Computed values

| crystal | space group | method | B0 [GPa] |
|---|---|---|---|
| VAg₃S₂Te₂ | No. 35 | PET-MAD-S 1.6 (machine-learned potential) | 21 |
| ordered Hf₀.₅Zr₁.₅CAs | No. 156 | DFT (PBEsol) | 174 |
| ScLi₃As₂ | No. 164 | r2SCAN meta-GGA | 61 |
| PdPt₃V₂ | No. 25 | SevenNet-0 (machine-learned potential) | 219 |
| GaAuSe₂ | No. 84 | DFT (PBEsol) | 9 |
| ZrBaN₂ | No. 122 | DFT (PBEsol) | 86 |
| AuNiPdTi | No. 119 | EAM (force field) | 137 |
| CdLa2SiO6 | R-3 | MACE-MPA-0 (machine-learned potential) | 140 |
| Ca₃SbBr₂Cl | No. 123 | DFT (PBEsol) | 34 |
| ordered Al₀.₂₅In₀.₂₅Ga₀.₅As₀.₇₅Sb₀.₂₅ | No. 38 | DFT (PBEsol) | 60 |
| Al2AsSb | Pmm2 | r2SCAN meta-GGA | 64 |
| HfAgZn2 | F-43m | PET-OMat-S (machine-learned potential) | 106 |
| ordered SiSe₀.₅S₁.₅ | No. 164 | rVV10 | 44 |
| Ti₂Zr₃NbN₆ | No. 164 | DFT (PBEsol) | 283 |
| Mg3Pd2Cu | P4/mmm | DFT (PBEsol) | 94 |
| Al₃Ga₂InP₆ | No. 156 | DFT (PBEsol) | 82 |